Computed values

Q: What does LAK give for tetragonal N2 Sc1 Y1 [P4/mmm]?
A: The calculated band gap E_g is 0.7 eV.

Q: What does r2SCAN+rVV10 give for rhombohedral Ag1 Cr1 S2 [R3m] (-1% uniaxial strain along [0001])?
A: The magnetization M is 0.8 Bohr magnetons per atom.